compound; system; functional; remark; result
fcc Cu Σ5 (210)[001] symmetric tilt grain boundary with O segregant; solute coverage 1.17 atoms/nm²; r2SCAN meta-GGA; this method missed its lab check; most negative segregation energy among the sites, from the most stable site in bulk Cu (negative = attractive) -1.14 eV
rutile-type TiO2 with 1 Y on the Ti sublattice and 1 Cl on the O sublattice per 8-formula-unit cell; most stable configuration found, cell and ions fully relaxed, Cm symmetry, ideal rutile axes (a ≤ b); DFT (PBEsol); the same calculation in PBEsol on the r2SCAN+rVV10 structure missed its lab check; "ε_∞,aa 5.96; ε^∞_bb 5.91; optical dielectric constant along the c axis 6.73"
rutile-phase TiO2 with 1 substitutional Sn on the Ti sublattice per 8-formula-unit supercell; (001) film biaxially strained by 0%, space group C2/m, indexed on the ideal rutile cell with a ≤ b; PBEsol on r2SCAN+rVV10 geometries; not checked against measurements; "avg. Ti Born effective charge (BEC, aa component) 6.06 e; average Born effective charge of Ti along the b axis 6.06 e; average c-axis Born charge of titanium 7.39 e; avg. Sn Born effective charge (BEC, aa component) 4.74 e; average Born effective charge of Sn along the b axis 4.74 e; average c-axis Born charge of tin 5.22 e"
gas-phase dissociative electron attachment e⁻ + BCl2(OMe) → BCl(OMe) + Cl⁻; -; ωB97M-V//ωB97X-D3(BJ); not checked against measurements; thermodynamic threshold (T = 0 K) 1.65 eV